Mg3 Se4 Zn1 (P-43m) by r²SCAN+rVV10 => pressure shift rate of the highest-frequency vibrational mode 6.6 cm-1/GPa, γi of the highest-frequency mode 1.15, lowest Grüneisen parameter among modes from 50 cm-1 upward -1.7, incompressibility 54 GPa